Crystal & Symmetry & System & Functional & Near-Fermi-level density of states (DOS, window half-width ≈ 0.4 eV) [states/eV per atom] \\
\hline
HfZrCTe & P-3m1, No. 164 & - & HSE06 & 0.210 \\
TaPd & P4/nmm & Al substituting for Ta, 1 in 16 & PBEsol & 0.503 \\